Simulation summary

H2S adsorbed on α-cristobalite SiO2(101) with 4.9 Cl per nm², intact molecule, surface coverage 0.61 nm^-2 by CCSD(T)-corrected RPA+rSE//r2SCAN+rVV10 (remark: not checked against measurements) → adsorption energy (negative if bound) -0.21 eV
CH2CO adsorbed on Zn-precovered Ir(111) with 15.5 Zn atoms per nm², A = 1.03 nm² by r2SCAN+rVV10//rev-vdW-DF2 (remark: the same calculation in rev-vdW-DF2 missed its lab check on clean surfaces) → adsorption energy (negative if bound) -0.68 eV, change in adsorption energy from the clean surface (positive if weaker) 1.50 eV
Ru(PhEt)(chd) adsorbed on Ru(0001) precovered with 0.6 PhEt per nm², 1.59 nm² cell, PhEt: ethylbenzene, chd: 1,3-cyclohexadiene by rev-vdW-DF2 (remark: this method missed its lab check on clean surfaces) → adsorption energy (negative if bound) -1.66 eV, change in adsorption energy from the clean surface (positive if weaker) 0.28 eV
Al(OMe)3 adsorbed on hydroxylated α-Al2O3(0001), with 15.3 bridging OH per nm², intact molecule, surface coverage 0.73 nm^-2 by r2SCAN+rVV10 (remark: not checked against measurements; counts from the monomer, though the vapour can be largely dimers) → adsorption energy (negative if bound) -2.70 eV
SiF4 on Si-terminated Mo3Si(110) by r2SCAN+rVV10//rev-vdW-DF2 (remark: the same calculation in rev-vdW-DF2 missed its lab check) → adsorption energy (negative if bound) -0.28 eV, formation energy (against HF(g), SiH4(g) and H2(g)) -5.81 eV
acetic acid adsorbed on fluorinated wurtzite ZnO(10-10), with 11.9 F per nm², intact molecule, surface coverage 0.75 nm^-2 by ωB97M-V//r2SCAN+rVV10 (remark: not checked against measurements; the surface is metastable, as it has a lower form) → adsorption energy (negative if bound) -1.28 eV
SiMe2Cl2 adsorbed on fluorinated monoclinic HfO2(-111), with 18.3 F per nm², intact molecule, surface coverage 0.76 nm^-2 by ωB97M-V//r2SCAN+rVV10 (remark: not checked against measurements; the surface is metastable, as it has a lower form) → adsorption energy (negative if bound) -0.64 eV
β-Si3N4(0001) with 6.0 Si-H and 6.0 NH per nm² and adsorbed HCl, intact molecule, surface coverage 0.67 nm^-2 by r2SCAN+rVV10 (remark: not checked against measurements) → adsorption energy (negative if bound) -0.34 eV
AlH2(dmap) adsorbed on Cu(111), dmap: 1-dimethylamino-2-propoxide by rev-vdW-DF2 (remark: this method missed its lab check; some starts fell apart, so it may be short-lived) → adsorption energy (negative if bound) -1.64 eV, formation energy (against Al(s), CH4(g), H2O(g), NH3(g) and H2(g)) 2.09 eV
Rh(2,4-pentanedionate)3 surface species on (111)-oriented rhodium, acac: acetylacetonate by RPBE//rev-vdW-DF2 (remark: the same calculation in rev-vdW-DF2 missed its lab check) → adsorption energy (negative if bound) 1.55 eV, formation energy (against Rh(s), CH4(g), H2O(g) and H2(g)) 21.21 eV
XeF2 adsorbed on Si(111)-(1×1)-H with monolayer H termination of the top Si atoms, intact molecule, surface coverage 0.87 nm^-2 by HSE06-D3//r2SCAN+rVV10 (remark: not checked against measurements; at best metastable, as a reacted form is lower in r2SCAN+rVV10) → adsorption energy (negative if bound) -0.25 eV
adsorbed SiH2Cl2 on fluorinated bixbyite-phase In2O3(111) with a bridging F density of 3.4 nm⁻², intact molecule, surface coverage 0.56 nm^-2 by rev-vdW-DF2//r2SCAN+rVV10 (remark: not checked against measurements; partly dissociated, with a bond stretched by over 18%; at best metastable, as a reacted form is lower in r2SCAN+rVV10; a bond of the surface opens) → adsorption energy (negative if bound) -1.12 eV
3-hexyne adsorbed on hydroxylated monoclinic ZrO2(-111), with 4.5 bridging OH per nm², intact molecule, surface coverage 0.75 nm^-2 by r2SCAN+rVV10 (remark: not checked against measurements) → adsorption energy (negative if bound) -0.81 eV
MoO2Cl2 adsorbed on O-precovered Mo(321) with 10.8 O atoms per nm², A = 1.11 nm² by r2SCAN+rVV10//rev-vdW-DF2 (remark: the same calculation in rev-vdW-DF2 missed its lab check on clean surfaces; the layer rearranges into a higher form than its reference, and a lower one may exist; an adsorbed state may be short-lived) → adsorption energy (negative if bound) -3.09 eV
C2H2 adsorbed on the N/Ti-terminated TiN(100) surface by optB88-vdW//rev-vdW-DF2 (remark: the same calculation in rev-vdW-DF2 missed its lab check) → adsorption energy (negative if bound) -0.67 eV, formation energy (against CH4(g) and H2(g)) 3.76 eV
benzene adsorbed on bare β-Mo2N(001), coverage 0.69 per nm², intact by vdW-DF2 (remark: the same calculation in r2SCAN+rVV10 missed its lab check; the surface is metastable, as it has a lower form) → adsorption energy (negative if bound) -1.13 eV
MeCpH adsorbed on Sc/Si-terminated ScSi(010) (axes c < a < b), MeCpH: 1-methylcyclopentadiene by r2SCAN+rVV10//rev-vdW-DF2 (remark: the same calculation in rev-vdW-DF2 missed its lab check) → adsorption energy (negative if bound) -1.57 eV, formation energy (against CH4(g) and H2(g)) 5.74 eV
HI adsorbed on the clean RuAl(110) surface, intact molecule, surface coverage 1.00 nm^-2 by vdW-DF2 (remark: the same calculation in r2SCAN+rVV10 missed its lab check; at best metastable, as a reacted form is lower in r2SCAN+rVV10) → adsorption energy (negative if bound) -0.46 eV
NH3 adsorbed on GaN(0001), with H on three in four of the top Ga atoms, intact molecule, surface coverage 0.95 nm^-2 by ωB97M-V//r2SCAN+rVV10 (remark: not checked against measurements; the slab has an unscreened polarization field) → adsorption energy (negative if bound) -2.02 eV
MeOH adsorbed on Si0.5Ge0.5(100)-(2×1), with one H on each dimer atom, intact molecule, surface coverage 0.82 nm^-2 by ωB97M-V//r2SCAN+rVV10 (remark: not checked against measurements; one random arrangement of the alloy) → adsorption energy (negative if bound) -0.35 eV
Ni(111) with adsorbed CH3N(CH3)CH2C(CH3)O by rev-vdW-DF2 (remark: this method missed its lab check) → adsorption energy (negative if bound) -1.60 eV, formation energy (against CH4(g), H2O(g), NH3(g) and H2(g)) 3.82 eV
SiF2I2 on the Si-terminated C49-TiSi2(021) surface (a < c < b) by optB88-vdW//rev-vdW-DF2 (remark: the same calculation in rev-vdW-DF2 missed its lab check) → adsorption energy (negative if bound) -0.55 eV, formation energy (against HF(g), SiH4(g), HI(g) and H2(g)) -4.45 eV
Ta(NMe2)5 adsorbed on 4H-SiC(0001), with one H on each top Si atom, intact molecule, surface coverage 1.02 nm^-2 by rev-vdW-DF2//r2SCAN+rVV10 (remark: not checked against measurements) → adsorption energy (negative if bound) -0.64 eV
SiH3(NMe2) adsorbed on fluorinated bixbyite Y2O3(111), with 3.1 bridging F per nm², intact molecule, surface coverage 0.52 nm^-2 by rev-vdW-DF2//r2SCAN+rVV10 (remark: not checked against measurements) → adsorption energy (negative if bound) -1.12 eV
SiH4 adsorbed on Ni/Si-terminated NiSi(111) precovered with 1.9 (Cp) per nm², 1.54 nm² cell by r2SCAN+rVV10//rev-vdW-DF2 (remark: the same calculation in rev-vdW-DF2 missed its lab check on clean surfaces) → adsorption energy (negative if bound) -0.24 eV
Co(acac)2 adsorbed on Si-terminated CoSi2(111) precovered with 16.1 Si per nm², 1.49 nm² cell, acac: acetylacetonate by RPBE//rev-vdW-DF2 (remark: the same calculation in rev-vdW-DF2 missed its lab check on clean surfaces) → adsorption energy (negative if bound) 0.30 eV, change in adsorption energy from the clean surface (positive if weaker) -0.38 eV